DFT results

Within PET-OMat-S (machine-learned potential), MnFeB2 [Amm2, No. 38] (remark: without LO-TO splitting) is found to have a highest zone-center phonon frequency of 737 cm-1.
Within MACE-MPA-0 (machine-learned potential), Ti6CoS2 [P-62m] (remark: without LO-TO splitting) is found to have a highest zone-center phonon frequency of 263 cm-1.
Within PBEsol, LaAg2Sn [P63/mmc, No. 194] (remark: without LO-TO splitting) is found to have a highest zone-center phonon frequency of 134 cm-1.
Zr3TaN2 [Cmcm, No. 63] was studied in PBEsol (remark: without LO-TO splitting), where its highest zone-center phonon frequency equals 571 cm-1.